First-principles data

* WLa₂O₆ in #15: PBE formation enthalpy -2.96 eV/atom [expt.: WLa2O6 (phase not stated): formation enthalpy = -2807 kJ/mol, or -3.233 eV/atom]
* AgDySb₂ in #129: r2SCAN calculated density 8.72 g/cm³, E_hull (compound itself excluded from the hull) -5 meV/atom, density of states at the Fermi energy 0.25 per eV per atom
* Ti2Ni2GeSi in Pmc21: PBE calculated density 6.38 g/cm³, E_hull (compound itself excluded from the hull) 5 meV/atom, cohesive energy 5.49 eV/atom, density of states at the Fermi energy 0.15 per eV per atom
* VNaF₄ in #109: r2SCAN+rVV10 net magnetic moment μ 0.00 Bohr magnetons per atom
* Co₇Hf₂ in #69: r2SCAN calculated density 11.06 g/cm³, E_hull (compound itself excluded from the hull) 23 meV/atom, cohesive energy 5.29 eV/atom, density of states at the Fermi energy 0.93 per eV per atom
* MoLi₃NaO₅ in #2: GLLB-SC calculated GLLB-SC band gap 4.91 eV
* CrLiK₂I₆ in #12: r2SCAN+rVV10 (remark: the magnetic order is undecided) net magnetic moment μ 0.31 Bohr magnetons per atom
* Mn2Ge in P63/mmc: r2SCAN energy advantage of parallel spin alignment over the best alternative arrangement -58 meV per magnetic atom
* BaVO2N in P4mm: r2SCAN+rVV10 net magnetic moment μ 0.00 Bohr magnetons per atom
* AuCs₃Se₂ in #167: PBE mean atomic volume 46.0 Å3/atom
* VNbI₆ in #10: r2SCAN+rVV10 net magnetic moment μ 0.00 Bohr magnetons per atom
* Sc₅LiS₈ in #12: r2SCAN calculated density 2.87 g/cm³, E_hull (compound itself excluded from the hull) 38 meV/atom, cohesive energy 5.35 eV/atom
* CrCaO₂ in #13: PBE calculated density 3.99 g/cm³, cohesive energy 5.21 eV/atom
* CoCd₂O₄ in #74: r2SCAN+U net magnetic moment μ 0.00 Bohr magnetons per atom
* Y₂GeI₂ in #164: PBE formation enthalpy -1.26 eV/atom
* IrSi₂ in #225: PBE formation enthalpy -0.50 eV/atom